Simulation summary

## single Cs atom on free-standing graphene with a 3-atom vacancy cluster (trivacancy), where the adatom comes to rest
r²SCAN+rVV10 results
Q_B(Cs): 0.88 e
local magnetic moment on the Cs atom from Hirshfeld partitioning: 0.04 μB
net magnetic moment (spin): 1 μB
nearest-neighbour Cs–C distance: 3.10 Å